Computed values

Compound; Space group; Case; Functional; Remark; Result
In2Ga2PSb3; P3m1; at 4 GPa; r2SCAN0; doubtful; calculated smallest direct gap 0.550 eV
C2GeSi; R3m; -3% biaxial strain in the (0001) plane; GFN1-xTB (tight binding); -; density of states within about 0.2 eV of the Fermi level 0.258 states/eV per atom